DFT results

1. IrAl(001)/PbZr<sub>0.5</sub>Ti<sub>0.5</sub>O<sub>3</sub>(001)/IrAl(001) capacitor (P4mm film, Ir-terminated electrodes) under short-circuit boundary conditions, 16 cation planes thick, ending in (Zr,Ti)O2 below and PbO above, ordered alloy, CsCl-type IrAl strained to fit the film, abrupt single-domain model, polarized away from the top interface: HSE06 band edges on the r2SCAN+rVV10 line-up (remark: this method missed its lab check; the electrode is strained by up to 5.7%; carriers spilled into the film in r2SCAN+rVV10, so barriers and fields reflect a pinned band edge, not the interface) electron barrier height for polarization directed away from the interface 1.55 eV, electron barrier Φ<sub>e</sub> at the interface with positive bound polarization charge 0.06 eV, hole barrier Φ<sub>h</sub> at the interface with negative bound polarization charge 2.00 eV, Schottky barrier for holes Φ<sub>Bp</sub> (P toward the contact) 3.49 eV
2. a shorted capacitor of polar (Pca21) Hf0.5Zr0.5O2 (001) between W(110) electrodes, 8 cation planes thick, ordered alloy, bcc W strained to fit the film, abrupt single-domain model, polarization counted from cubic fluorite, with Sr in place of all the outermost cations and 1 O removed for each outermost cation at its top interface, polarized toward the top interface: LDA on r2SCAN+rVV10 geometries (remark: the same calculation in HSE06 missed its lab check; the film became distorted at an interface) electron barrier height for polarization directed away from the interface 1.55 eV, electron barrier Φ<sub>e</sub> at the interface with positive bound polarization charge 2.17 eV, hole barrier Φ<sub>h</sub> at the interface with negative bound polarization charge 2.48 eV, Schottky barrier for holes Φ<sub>Bp</sub> (P toward the contact) 1.86 eV
3. shorted FeCAP made of (001)-oriented Pca21 HfO<sub>2</sub> and Mo(110) electrodes, thickness 8 cation planes, bcc Mo matched in-plane to the film, ideal abrupt single-domain model, P measured from the cubic fluorite reference, per outermost cation at the top interface 1/2 O taken out and 1/2 N put in, P directed at the top interface: HSE06 band edges on the r2SCAN+rVV10 line-up (remark: this method missed its lab check) electron barrier height for polarization directed away from the interface 2.24 eV, electron barrier Φ<sub>e</sub> at the interface with positive bound polarization charge 1.94 eV, hole barrier Φ<sub>h</sub> at the interface with negative bound polarization charge 3.88 eV, Schottky barrier for holes Φ<sub>Bp</sub> (P toward the contact) 4.18 eV
4. MFM capacitor at 0 V (ferroelectric: tetragonal P4mm PbTiO<sub>3</sub> (001), both electrodes: Au (001)), film of 16 cation layers, bottom termination TiO<sub>2</sub>, top termination PbO, face-centred cubic Au electrodes matched to the film lattice, ideal abrupt interfaces, single-domain, P directed away from the bottom interface: PBEsol with a finer k-mesh on r2SCAN+rVV10 geometries (remark: the same calculation in HSE06 missed its lab check; the electrode is strained by up to 5.7%; a band edge may be pinned at the Fermi level) electron barrier height for polarization directed away from the interface 1.08 eV, electron barrier Φ<sub>e</sub> at the interface with positive bound polarization charge 0.26 eV, hole barrier Φ<sub>h</sub> at the interface with negative bound polarization charge 0.57 eV, Schottky barrier for holes Φ<sub>Bp</sub> (P toward the contact) 1.39 eV
5. a shorted capacitor of polar (Pca21) ZrO2 (001) between W(110) electrodes, 8 cation planes thick, bcc W strained to fit the film, abrupt single-domain model, polarization counted from cubic fluorite, with 1/2 O added and 1/2 H added for each outermost cation at its top interface, polarized away from the top interface: TASK on r2SCAN+rVV10 geometries (remark: the same calculation in HSE06 missed its lab check) electron barrier height for polarization directed away from the interface 1.78 eV, electron barrier Φ<sub>e</sub> at the interface with positive bound polarization charge 2.23 eV, hole barrier Φ<sub>h</sub> at the interface with negative bound polarization charge 3.33 eV, Schottky barrier for holes Φ<sub>Bp</sub> (P toward the contact) 2.88 eV
6. slab of Pca2_1 Hf<sub>0.5</sub>Zr<sub>0.5</sub>O<sub>2</sub>(111) in contact on both sides with the (111) surface of short-circuited platinum electrodes, 6 cation planes thick, ordered alloy, fcc Pt strained to fit the film, abrupt single-domain model, polarization counted from cubic fluorite, with Si in place of all the outermost cations at its top interface, polarized away from the top interface: PBEsol with a finer k-mesh on r2SCAN+rVV10 geometries (remark: the same calculation in HSE06 missed its lab check; an electrode reconstructed; rough, as the potential in the film isn't linear; the film became distorted at an interface) electron barrier height for polarization directed away from the interface 3.18 eV, electron barrier Φ<sub>e</sub> at the interface with positive bound polarization charge 2.17 eV, hole barrier Φ<sub>h</sub> at the interface with negative bound polarization charge 0.67 eV, Schottky barrier for holes Φ<sub>Bp</sub> (P toward the contact) 1.67 eV